First-principles data

When the (11-20) facet of MgYPd4Sn2 in R-3m (4.6 Å thick film) is calculated with DFT-r2SCAN, the workfunction is 3.56 eV.